Simulation summary

r2SCAN+U run on CsCr(PO4)2 (C2/m) finished: μ_0M_s = 0.064 T, P(EF) = 100 %